Hf5PtZn4 (No. 123), In-for-Zn substitution (next to 8 Hf, 1 Pt and 5 Zn), 1-in-16 replacement; HSE06 hybrid DFT (remark: doubtful: it includes the strain energy of another functional's geometry); substitution energy: 0.5 eV